When the etch reaction NiCl2(s) + 2 Hacnac(g) → Ni(acnac)2(g) + 2 HCl(g) (acnac = 4-iminopent-2-en-2-olate) of NiCl<sub>2</sub> bulk phase (R-3m) is calculated with r2SCAN+rVV10, the overall reaction energy per atom removed is 1.57 eV. When the etch reaction MgCl2(s) + Htfac(g) → MgCl(tfac)(g) + HCl(g) (tfac = trifluoroacetylacetonate) of MgCl<sub>2</sub> bulk phase (R-3m) is calculated with RPBE//r2SCAN+rVV10 (remark: only r2SCAN+rVV10 has a lab check's verdict), the overall reaction energy per atom removed is 1.03 eV. When the reaction Pb* + 2 F* + HCl(g) → Pb vacancy + PbFCl(g) + HF(g) at a top Pb atom (originally bonded to 7 F) on (111) crystal plane of beta-phase PbF<sub>2</sub>, as a surface (1.35 nm² cell) is calculated with ωB97M-V//r2SCAN+rVV10 (remark: r2SCAN+rVV10 missed its lab check on which materials etch; may include a rearrangement of the surface; the vacancy's form may be peculiar to r2SCAN+rVV10), the overall reaction energy per atom removed is 2.50 eV. We ran r2SCAN+rVV10 on the reaction Ga* + 3 F* + 3 HBr(g) → GaBr3(g) + 3 HF(g) at the added Ga atom (originally bonded to 6 F) on GaF<sub>3</sub>(01-12) plus one GaF<sub>3</sub> unit (2.01 nm² cell) (remark: this method missed its lab check on which materials etch) and found that its overall reaction energy per atom removed is 1.44 eV. We ran r2SCAN+rVV10 on the reaction Sn* + 4 F* + 3 Si(CH3)3(OCH3)(g) → Sn vacancy + SnF(OCH3)3(g) + 3 SiF(CH3)3(g) at a top Sn atom (originally bonded to 5 O and 1 F) on fluorinated rutile SnO2(110), with 9.3 F per nm² (1.29 nm² cell) (remark: this method missed its lab check on which materials etch; sensitive to the slab's thickness; the last uptake includes an O atom's return to its site) and found that its overall reaction energy per atom removed is 5.16 eV. We ran RPBE//r2SCAN+rVV10 on the reaction Hf* + 4 Cl* + 3 iPrOH(g) → Hf vacancy + HfCl(OiPr)3(g) + 3 HCl(g) at a top Hf atom (originally bonded to 4 O and 3 Cl) on chlorinated monoclinic HfO2(-111), with 9.2 Cl per nm² (1.31 nm² cell) (remark: r2SCAN+rVV10 missed its lab check on which materials etch; includes the strain of a crowded layer; may include a rearrangement of the surface) and found that its overall reaction energy per atom removed is -1.68 eV. When the reaction Hf* + 4 F* + 2 Htfac(g) → Hf vacancy + HfF2(tfac)2(g) + 2 HF(g) (tfac = trifluoroacetylacetonate) at a top Hf atom (originally bonded to 6 F) on HfF<sub>4</sub>(100) facet (1.52 nm² cell) is calculated with r2SCAN+rVV10 (remark: this method missed its lab check on which materials etch), the overall reaction energy per atom removed is 3.10 eV. When the etch reaction ScF3(s) + Htfac(g) → ScF2(tfac)(g) + HF(g) (tfac = trifluoroacetylacetonate) of ScF<sub>3</sub> bulk phase (Pm-3m) is calculated with rev-vdW-DF2//r2SCAN+rVV10 (remark: only r2SCAN+rVV10 has a lab check's verdict), the overall reaction energy per atom removed is 2.54 eV. When the reaction Fe* + 2 Cl* + CH4(g) → Fe vacancy + FeCl(CH3)(g) + HCl(g) at a top Fe atom (originally bonded to 5 Cl) on FeCl<sub>2</sub>(10-14) facet (1.50 nm² cell) is calculated with r2SCAN+rVV10 (remark: this method missed its lab check on which materials etch; includes a rearrangement of the surface; the vacancy's form may be peculiar to r2SCAN+rVV10), the overall reaction energy per atom removed is 4.43 eV. When the etch reaction AgCl(s) + PMe3(g) → AgCl(PMe3)(g) of AgCl bulk phase (Fm-3m) is calculated with RPBE//r2SCAN+rVV10 (remark: only r2SCAN+rVV10 has a lab check's verdict), the overall reaction energy per atom removed is -0.60 eV. We ran ωB97M-V//r2SCAN+rVV10 on the etch reaction BaF2(s) + 2 NH3(g) → BaF2(NH3)2(g) of BaF<sub>2</sub> bulk phase (Fm-3m) (remark: only r2SCAN+rVV10 has a lab check's verdict) and found that its overall reaction energy per atom removed is 2.78 eV. We ran rev-vdW-DF2//r2SCAN+rVV10 on the etch reaction SnF4(s) + 2 PEt3(g) → SnF4(PEt3)2(g) of bulk SnF4 (I4/mmm) (remark: only r2SCAN+rVV10 has a lab check's verdict) and found that its overall reaction energy per atom removed is -1.22 eV. When the reaction Hf* + 4 F* + 2 HCOOH(g) → Hf vacancy + HfF2(HCOO)2(g) + 2 HF(g) at a top Hf atom (originally bonded to 6 F) on amorphous HfOF<sub>2</sub> model (1.39 nm² cell) is calculated with r2SCAN+rVV10 (remark: this method missed its lab check on which materials etch; one site of one small amorphous model), the overall reaction energy per atom removed is 3.24 eV. When the etch reaction Fe(s) + 2 Hhfac(g) → Fe(hfac)2(g) + H2(g) of solid iron (Im-3m) is calculated with RPBE//r2SCAN+rVV10 (remark: only r2SCAN+rVV10 has a lab check's verdict), the overall reaction energy per atom removed is 0.05 eV. When the reaction Al* + 3 F* + 3 H2O(g) → Al vacancy + Al(OH)3(g) + 3 HF(g) at a top Al atom (originally bonded to 3 F and 3 O) on fluorinated α-Al2O3(0001), with 10.2 F per nm² (in a rebuilt form of the surface, 1.37 nm² cell) is calculated with ωB97M-V//r2SCAN+rVV10 (remark: r2SCAN+rVV10 missed its lab check on which materials etch; the surface has many rebuilt forms, and lower ones may exist), the overall reaction energy per atom removed is 6.05 eV. We ran r2SCAN+rVV10 on the reaction La* + 3 F* + PEt3(g) → La vacancy + LaF3(PEt3)(g) at a top La atom (originally bonded to 9 F) on LaF3(0001) (1.33 nm² cell) (remark: not checked against measurements) and found that its overall reaction energy per atom removed is 5.33 eV. When the reaction Zr* + 4 F* + H2(g) → Zr vacancy + ZrHF3(g) + HF(g) at a top Zr atom (originally bonded to 6 F; already out on the surface, 6.4 Å from its lattice site) on fluorinated monoclinic ZrO2(-111), with 18.0 F per nm² (in a rebuilt form of the surface, 1.33 nm² cell) is calculated with HSE06-D3(BJ)//r2SCAN+rVV10 (remark: r2SCAN+rVV10 missed its lab check on which materials etch; the surface has many rebuilt forms, and lower ones may exist; the surface is metastable, as it has a lower form), the overall reaction energy per atom removed is 4.52 eV. We ran rev-vdW-DF2//r2SCAN+rVV10 on the reaction Co* + 2 Cl* + HBr(g) → CoClBr(g) + HCl(g) at the added Co atom (originally bonded to 4 Cl) on CoCl<sub>2</sub>(10-14) plus one CoCl<sub>2</sub> unit (1.49 nm² cell) (remark: r2SCAN+rVV10 missed its lab check on which materials etch) and found that its overall reaction energy per atom removed is 1.13 eV. We ran RPBE//r2SCAN+rVV10 on the etch reaction 1/2 Ga2O3(s) + 3 HCl(g) + en(g) → GaCl3(en)(g) + 1.5 H2O(g) (en = ethylenediamine) of Ga<sub>2</sub>O<sub>3</sub> bulk phase (C2/m) (remark: only r2SCAN+rVV10 has a lab check's verdict) and found that its overall reaction energy per atom removed is -2.00 eV. We ran r2SCAN+rVV10 on the reaction Hf* + 4 F* + 4 Ga(NMe2)3(g) → Hf vacancy + Hf(NMe2)4(g) + 4 GaF(NMe2)2(g) at a top Hf atom (originally bonded to 6 F) on amorphous HfF4 (1.39 nm² cell) (remark: this method missed its lab check on which materials etch; one site of one small amorphous model) and found that its overall reaction energy per atom removed is 4.83 eV. When the reaction Sr* + 2 F* + 2 PMe3(g) → Sr vacancy + SrF2(PMe3)2(g) at a top Sr atom (originally bonded to 7 F) on SrF2(111) (1.29 nm² cell) is calculated with ωB97M-V//r2SCAN+rVV10 (remark: not checked against measurements), the overall reaction energy per atom removed is 5.42 eV. We ran RPBE//r2SCAN+rVV10 on the etch reaction CaF2(s) + 2 HI(g) → CaI2(g) + 2 HF(g) of CaF<sub>2</sub> bulk phase (Fm-3m) (remark: only r2SCAN+rVV10 has a lab check's verdict) and found that its overall reaction energy per atom removed is 2.75 eV. When the etch reaction AlF3(s) + DME(g) → AlF3(DME)(g) (DME = 1,2-dimethoxyethane) of AlF<sub>3</sub> bulk phase (R-3c) is calculated with HSE06-D3(BJ)//r2SCAN+rVV10 (remark: only r2SCAN+rVV10 has a lab check's verdict), the overall reaction energy per atom removed is 1.57 eV. When the reaction Y* + 3 F* + 3 HI(g) → Y vacancy + YI3(g) + 3 HF(g) at a top Y atom (originally bonded to 8 F) on YF3(010) (1.66 nm² cell) is calculated with r2SCAN+rVV10 (remark: this method missed its lab check on which materials etch), the overall reaction energy per atom removed is 6.82 eV. We ran r2SCAN+rVV10 on the etch reaction Ni(s) + 2 HCl(g) + 2 CO(g) → NiCl2(CO)2(g) + H2(g) of solid nickel (Fm-3m) (remark: not checked against measurements) and found that its overall reaction energy per atom removed is -0.95 eV. When the reaction Zr* + 4 F* + 3 C2H6(g) → Zr vacancy + ZrF(C2H5)3(g) + 3 HF(g) at a top Zr atom (originally bonded to 6 F) on amorphous ZrF<sub>4</sub> model (1.39 nm² cell) is calculated with rev-vdW-DF2//r2SCAN+rVV10 (remark: r2SCAN+rVV10 missed its lab check on which materials etch; one site of one small amorphous model), the overall reaction energy per atom removed is 9.85 eV. When the reaction In* + 3 F* + 2 CH3SH(g) → In vacancy + InF(SCH3)2(g) + 2 HF(g) at a top In atom (originally bonded to 6 F) on InF<sub>3</sub>(01-12) facet (1.17 nm² cell) is calculated with RPBE//r2SCAN+rVV10 (remark: r2SCAN+rVV10 missed its lab check on which materials etch), the overall reaction energy per atom removed is 2.63 eV. When the etch reaction FeF3(s) + 3 Hhfac(g) → Fe(hfac)3(g) + 3 HF(g) of FeF<sub>3</sub> bulk phase (R-3c) is calculated with r2SCAN+rVV10 (remark: another spin state is close in energy), the overall reaction energy per atom removed is 1.32 eV. When the reaction La* + 3 Cl* + 3 HBr(g) → La vacancy + LaBr3(g) + 3 HCl(g) at a top La atom (originally bonded to 8 Cl) on LaCl<sub>3</sub>(10-10) facet (1.96 nm² cell) is calculated with RPBE//r2SCAN+rVV10 (remark: r2SCAN+rVV10 missed its lab check on which materials etch), the overall reaction energy per atom removed is 2.08 eV. We ran r2SCAN+rVV10 on the etch reaction CdF2(s) + 2 CH3OH(g) → Cd(OCH3)2(g) + 2 HF(g) of CdF<sub>2</sub> bulk phase (Fm-3m) and found that its overall reaction energy per atom removed is 4.14 eV. When the reaction Cr* + 3 F* + 2 HNMe2(g) → Cr vacancy + CrF(NMe2)2(g) + 2 HF(g) at a top Cr atom (originally bonded to 5 F) on CrF3(01-12) at its fivefold site (1.27 nm² cell) is calculated with rev-vdW-DF2//r2SCAN+rVV10 (remark: r2SCAN+rVV10 missed its lab check on which materials etch; includes a rearrangement of the surface; its electronic state is in doubt), the overall reaction energy per atom removed is 5.55 eV. We ran RPBE//r2SCAN+rVV10 on the reaction Mg* + 2 F* + 2 Zn(C2H5)2(g) → Mg vacancy + Mg(C2H5)2(g) + 2 ZnF(C2H5)(g) at a top Mg atom (originally bonded to 5 F) on MgF<sub>2</sub>(110) facet (1.58 nm² cell) (remark: r2SCAN+rVV10 missed its lab check on which materials etch) and found that its overall reaction energy per atom removed is 6.19 eV.